Simulation summary

[GGA-PBE] WVO4 (Cmmm), (010) surface, 6.9 Å film: mean nearest-neighbour (NN) spacing = 1.940 Å, vertical distance between the film's topmost and bottommost nuclei = 6.441 Å, minimum interatomic distance = 1.892 Å